At the r2SCAN+rVV10 level, a single Mo adatom on Au-substituted Cu(111) (Au in 1/4 of the top layer) (remark: the added element's arrangement is assumed) shows a distance to the nearest Cu atom (at its lowest site) of 2.59 Å, a height above the clean surface's outermost atom (at its lowest site) of 1.84 Å, a Bader charge (at its lowest site) of 0.51 e and a magnitude of its Hirshfeld spin moment (at its lowest site) of 4.21 μB.